DFT results

| Formula | Symmetry | Case | Method | Remark | Highest Γ-point phonon frequency [cm⁻¹] |
|---|---|---|---|---|---|
| AlBN2 | P-4m2, #115 | ε_biax = -0.75% in the (110) plane | GGA-PBEsol | without LO-TO splitting | 945 |
| FrRb2TaO4 | I-42m | +2% biaxial strain in the (001) plane, other dimensions held | GGA-PBEsol | without LO-TO splitting | 810 |